{"compound": "Cs2RbFeF6", "space_group": "Fm-3m", "system": "(110) surface, 6.5 Å film", "method": "HISS", "ionization potential [eV]": 8.04}
{"compound": "Ca2AlGeAs", "space_group": "P21/m", "system": "(010) surface, 4.2 Å film", "method": "EV93", "ionization potential [eV]": 3.08}
{"compound": "SnHf₂S₄Se₂", "space_group": "Cm", "system": "two-dimensional (2D) nanosheet, 1 ML", "method": "DFT-LDA", "remark": "doubtful", "ionization potential [eV]": 6.23}
{"compound": "AuBa₂P(110) surface", "space_group": "Fm3̄m", "system": "d_slab = 8.3 Å", "method": "r2SCAN meta-GGA", "ionization potential [eV]": 3.00}